First-principles data

Fe8Co3Pt2Ni3 [Amm2, no. 38], +0.8% (100) biaxial strain; GGA-PBEsol; magnetic moment per atom 1.8 μB per atom
CoRu2Sb [Fm-3m, no. 225]; r2SCAN+rVV10; magnetic moment per atom 0.6 μB per atom
SmOF [P4/nmm]; HSE06; magnetic moment per atom 1.7 μB per atom
Sr2FeWO6 [Fm-3m, no. 225], spin-polarized, FM; r²SCAN; magnetic moment per atom 0.4 μB per atom
Fe4Co5 [I4/mmm, no. 139]; r²SCAN; magnetic moment per atom 2.3 μB per atom
CeAg3Sb2 [P-3m1]; B3LYP; magnetic moment per atom 0.2 μB per atom
Co3NiCu2 [Amm2]; HSE06; magnetic moment per atom 1.1 μB per atom
ScCr2AlO6 [R3, no. 146]; r2SCAN+rVV10; magnetic moment per atom 0.6 μB per atom
Na2CuSbS4 [Pmm2, no. 25]; GGA-PBEsol (remark: doubtful: it relaxed to a cell whose proportions differ from the given one's by over 8%); magnetic moment per atom 0.1 μB per atom
RaCrS2 [P4/nmm, no. 129], magnetic moments reversed on every other (100) plane; SCAN; magnetic moment per atom 0.0 μB per atom
Ti2Co4InAl [P4/mmm, no. 123]; SCAN (remark: doubtful); magnetic moment per atom 0.3 μB per atom
MnFe5PtCo [Amm2, no. 38], P = 2.5 GPa; GGA-PBEsol; magnetic moment per atom 2.2 μB per atom
CoPdNi [Imm2, no. 44], -1.6% (001) biaxial strain; GGA-PBEsol; magnetic moment per atom 0.9 μB per atom
Cs3RbRhO4 [Cm, no. 8], shear strain of +5.4% between the [010] and [100] directions; M08-HX; magnetic moment per atom 0.3 μB per atom
BaFeSeO6 [P312, no. 149]; r²SCAN; magnetic moment per atom 0.2 μB per atom
V2Pt2S6TeSe [Cm, no. 8]; r²SCAN; magnetic moment per atom 0.2 μB per atom
CaV2In4 [I4/mmm]; LDA (remark: not the ground state); magnetic moment per atom 0.0 μB per atom
GdAgS2 [R-3m, no. 166]; r²SCAN; magnetic moment per atom 1.8 μB per atom
alpha′-FeCo; SCAN+rVV10; magnetic moment per atom 2.4 μB per atom; vs measured: saturation moment per atom 2.35 μB (CsCl type (B2), atomically ordered)
ZnMn2CrO6 [R3, no. 146], +1.5% biaxial (0001) strain at constant perpendicular cell length; GGA-PBEsol; magnetic moment per atom 0.4 μB per atom
AlCrRh4Ga2 [P4/mmm, no. 123], P = 12 GPa; GGA-PBEsol; magnetic moment per atom 0.0 μB per atom
CsFeSb [P4/nmm, no. 129]; PBEsol+SOC; magnetic moment per atom 0.0 μB per atom
Co2NiAl [Fm-3m, no. 225], under uniaxial strain of -1.6% in the [111] direction; GGA-PBEsol; magnetic moment per atom 0.6 μB per atom
InCoF6 [R-3, no. 148]; HSE06; magnetic moment per atom 0.5 μB per atom